Computed values

* Fe2NiGa (I4/mmm): DFT-r2SCAN real dielectric function ε1(633 nm) -6.8, imaginary dielectric function ε2(633 nm) 17
* rhombohedral C2SZr4 (R-3m): DFT-r2SCAN real dielectric function ε1(633 nm) 0.01, imaginary dielectric function ε2(633 nm) 12
* tetragonal Ga7La2Ni (P4mm): DFT-r2SCAN real dielectric function ε1(633 nm) -2.3, imaginary dielectric function ε2(633 nm) 26
* tetragonal Pr3Si2 (P4/mbm): DFT-r2SCAN real dielectric function ε1(633 nm) 1.6, imaginary dielectric function ε2(633 nm) 15